amorphous InGaZnO₄ with a low mass density of 4.75 g cm⁻³, Zn atom (bonded to 4 O; 3.24 Å from the defect) at an O vacancy holding two H (charge 0; as two H on metals; the missing O was bonded to 2 In, 1 Ga and 1 Zn; nearest metals In at 2.0 Å, Ga at 2.3 Å, In at 2.5 Å, Zn at 2.5 Å and Zn at 3.4 Å) / r2SCAN (remark: not checked against measurements; a learned potential made the glass; with the core hole its sign may differ) / initial-state ΔBE(Zn 1s) vs. the Zn mean in the defect-free film: 0.40 eV / change in the atom's initial-state Zn 1s binding energy on introducing the defect: 0.03 eV
β-Ga₂O₃:Ge (C2/m) with [Ge] = 1.6×10²¹ cm⁻³ (4.17% of the Ga sites), periodic array of neutral dopants, site beside 4 O, at the undoped r2SCAN lattice, site symmetry m, no spin-orbit coupling / TASK on r2SCAN geometries (remark: not checked against measurements; another form is close in energy, and other methods may prefer it) / Fermi level referenced to the CBM in the charged, jellium-compensated undoped cell with as many conduction electrons: 1.288 eV
gas-phase electron–GeH₂Cl₂ collision process yielding the GeHCl₂⁺ fragment ion, a neutral H atom and 2 free electrons / B2GP-PLYP-D3(BJ)//ωB97X-D3(BJ) (remark: not checked against measurements) / thermochemical threshold E_th(0 K): 11.50 eV
Al in place of one Cu atom 1.8 Å below the Cu(100) surface / rev-vdW-DF2 (remark: this method missed its lab check on pure metals) / Al_Cu defect formation energy with chemical potentials from solid Al and solid Cu: -0.65 eV / energy of segregation from the corresponding site 5.4 Å deep to this site (negative if favorable): 0.07 eV
isolated system of one neutral nickel atom and one neutral bismuth atom, lowest electronic state found, spin-unrestricted / scalar-relativistic r2SCAN (remark: spin-contaminated, so the true ground state's may differ) / net number of unpaired spins at a separation of 0.35 Å: 3
AlMe3 adsorbed on AlN(0001), with NH2 on three in four of the top Al atoms and NH3 on the rest, coverage 1.00 per nm², intact / r2SCAN+rVV10 (remark: not checked against measurements; the slab has an unscreened polarization field; counts from the monomer, though the vapour can be largely dimers) / electronic adsorption energy ΔE_ads, exothermic negative: -1.17 eV
tetragonal (P42/nmc) Hf0.25Zr0.75O2, stress-free, one quasi-random Zr24Hf8O64 cell / r2SCAN (remark: the same calculation in r2SCAN+rVV10 missed its lab check) / total energy difference with respect to the polar Pca2_1 polymorph: 43.3 meV per formula unit
the aqueous reaction H3PO4 + SiH2(SiH3)2 → P(O)(OH)2(OSiH2SiH3) + SiH4, undissociated molecules at 1 mol/L in pure water, no explicit solvent / PBE0-D3(BJ)/SMD//B3LYP-D4 (remark: checked against only a few measurements) / free-energy change ΔG from reactants to products at 25 °C: -49.0 kJ mol⁻¹
AlCl₃ on the siloxane-terminated α-quartz SiO₂(0001) surface, coverage 0.70 per nm², intact / r2SCAN+rVV10 (remark: not checked against measurements; counts from the monomer, though the vapour can be largely dimers) / electronic adsorption energy ΔE_ads, exothermic negative: -0.75 eV
amorphous multicomponent oxide with In, Ga and Zn cations in a mole ratio of 1:3:2, O atom (bonded to 1 In, 1 Ga and 2 Zn at 1.86 to 2.25 Å), defect-free, quenched sample 1 / LAK on r2SCAN geometries (remark: such values missed their lab check; a learned potential made the glass) / C_Q (e²qQ/h) of ¹⁷O: 2.58 MHz
reactant complex of the gas-phase reaction RuCp2 + Si(OH)4 → Ru(OSi(OH)3)Cp + CpH, singlet; second reactant: a molecular model of a silanol, in a model with no Si-H; surface modeled: silica / PBE0-D3(BJ)//ωB97X-D3(BJ) (remark: not checked against measurements) / ΔH_298 with respect to the isolated reactants: -34.6 kJ mol⁻¹
stack of α-In2Se3 (fourfold side down), α-In2Se3 (fourfold side up) and α-In2Se3 (fourfold side down) (bottom to top) in AbBcA BaCcB CaAbC stacking, sites lettered from the bottom, anions in capitals / HSE06 on r2SCAN+rVV10 geometries (remark: not checked against measurements) / avg. ESP at layer 2 atoms minus avg. ESP at layer 1 atoms (bottom-up numbering): 19.4 mV / avg. ESP at layer 3 atoms minus avg. ESP at layer 2 atoms (bottom-up numbering): -9.1 mV